Simulation summary

Crystal & Symmetry & System & Functional & Remark & Result \\
\hline
(001) orthorhombic perovskite NaOsO$_3$ surface & - & 10.6 Å film & vdW-DF & - & D(E) averaged from about 0.2 eV below to about 0.2 eV above E$_F$ 0.449 states/eV per atom \\
(010) Zr$_2$Ti$_2$C$_3$ surface & C2/m, no. 12 & 8.1 Å film & HSE06 & doubtful: it includes the strain energy of another functional's geometry & surface energy γ 3.15 J m⁻² \\
C15 TaV$_2$ & - & substitutional antimony impurity at the vanadium site ($\mathrm{Sb_{V}}$), 1 in 16 & HSE06 & - & substitution energy E$_{sub}$ -1.28 eV \\
AgCuSn & F-43m & (110) surface, 8.6 Å film & r²SCAN & - & nearest-neighbor distance averaged over all atoms 2.607 angstrom; height difference between the highest and lowest nuclei in the film 6.508 angstrom; shortest nearest-neighbor distance 2.588 angstrom \\
(0001) Co$_3$Ga$_4$ surface & R$\bar{3}$m, no. 166 & 6.4 Å film & HSE06 & doubtful: it includes the strain energy of another functional's geometry & surface energy γ 1.51 J m⁻² \\
Ti2Al & Pnma & (010) surface, 9.0 Å film & HSEsol & - & D(E) averaged from about 0.2 eV below to about 0.2 eV above E$_F$ 0.730 states/eV per atom \\
(11$\bar{2}$0) LaRhP surface & P6$_3$/mmc, no. 194 & 6.1 Å film & PBEsol & - & E$_{vac}$ − E$_F$ 3.44 eV \\
LaCoAs$_2$ & I4/mmm, no. 139 & - & r²SCAN & - & D(E) averaged from about 0.4 eV below to about 0.4 eV above E$_F$ 0.556 states/eV per atom; spin polarization around the Fermi energy 6.50 %; maximum site-projected spin moment 0.881 μ_B \\
SrNiSi & P4/nmm & neutral Ni vacancy, 24-atom cell, from the pure elements & PET-OMat-S (machine-learned potential) & - & defect formation energy 1.27 eV \\
Mn$_3$GeSn$_2$ & P6/mmm, no. 191 & - & r²SCAN & - & D(E) averaged from about 0.4 eV below to about 0.4 eV above E$_F$ 0.462 states/eV per atom; spin polarization around the Fermi energy -20.47 %; maximum site-projected spin moment 2.836 μ_B \\
(100) LaPtPdAl$_2$ surface & P4/nmm, no. 129 & 4.4 Å film & r2SCAN+SOC & - & surface energy γ 1.27 J m⁻² \\
Hf4GaGeC2 & P-6m2 & Si substituting for C, 1 in 8 & r²SCAN & - & lattice parameter a 3.337 angstrom; length of lattice vector c 13.68 angstrom; doped-site bond distance d$_{avg}$, averaged over the 6 nearest neighbours 2.450 angstrom; relative change in volume per atom 2.987 % \\